First-principles data

Calculations on La incorporated on the Al sublattice next to Si incorporated on the Al sublattice in alpha-Al2O3 (q = 0, S = 1/2, approximately C1 symmetry) with r2SCAN on HSE06 geometries (remark: this charge is never the stable one) yield a net spin on all the Al atoms of 0.03 electrons, a net spin on all the La atoms of 0.04 electrons, a net spin on all the O atoms of 0.42 electrons and a net spin on all the Si atoms of 0.51 electrons.
Calculations on Mo incorporated on the Al sublattice in w-AlN (charge state +1, S = 1, approximately C_3v symmetry) with r2SCAN on HSE06 geometries yield a net spin on all the Al atoms of 0.13 electrons, a net spin on all the Mo atoms of 1.53 electrons and a net spin on all the N atoms of 0.34 electrons.